DFT results

| Formula | Symmetry | Theory | Lowest optical phonon at the zone centre (negative if imaginary) [cm⁻¹] |
|---|---|---|---|
| CoPtFe5 | R3m | EAM (force field) | 35.90 |
| La2Y2In2O | I4/mmm | SevenNet-l3i5 (machine-learned potential) | 48.04 |
| Pb2CaB6O12 | R-3 | MACE-MPA-0 (machine-learned potential) | 58.53 |
| PbTiAs2O8 | P-3 | MACE-MPA-0 (machine-learned potential) | -95.05 |
| C6H18Cr2N12 | R-3 | r2SCAN+rVV10 | 70.29 |
| C6H8I2N2Ni | P2/c | rVV10 | 17.96 |
| KBiSeTe | R3m | PET-MAD-S 1.6 (machine-learned potential) | 58.65 |
| CoSb2O6 | P-31m | PBEsol | 105.6 |